Calculated properties

1. Ca₃AsIBr₂ in P4/mmm: TM volume 30.7 Å3/atom
2. TiHf₂Te₆ in P3̄m1: HSE06+D3(BJ) volume 26.7 Å3/atom
3. NiPtCoMn in Pmmm, biaxial ε_∥ = -1.5%, (001) plane: r2SCAN volume 12.7 Å3/atom
4. ZnRbP in P4/nmm: r2SCAN volume 24.3 Å3/atom